* methylated a-SiO2 (SiOCH model) with 2.8 Si-CH3 and 1.4 OH per nm², reaction OH* + triazole → C2H2N3* + H2O (triazole = 1,2,4-triazole), 1.45 nm² cell, gas at 10 Pa: transition-state theory on ωB97M-V//r2SCAN+rVV10 (remark: r2SCAN+rVV10 missed its lab check on sticking probabilities; one patch of a glass that a learned potential made; the slab may have a lower form) log10 of the site-normalized net reaction rate in s⁻¹ at 150 °C, with competing channels neglected -7.0, log10 of the site-normalized net reaction rate in s⁻¹ at 250 °C, with competing channels neglected -5.9, log10 of the site-normalized net reaction rate in s⁻¹ at 350 °C, with competing channels neglected -5.1, log10 of the site-normalized net reaction rate in s⁻¹ at 450 °C, with competing channels neglected -4.5